At the r2SCAN with semicore states level, an In atom (bonded to 6 O at 2.07 to 2.33 Å) in InGaZnO4 (amorphous) (pristine structure from quench run 1) (remark: such values missed their lab check, which had only other elements; a learned potential made the glass) shows a ¹¹⁵In quadrupolar coupling constant C_Q of 306 MHz.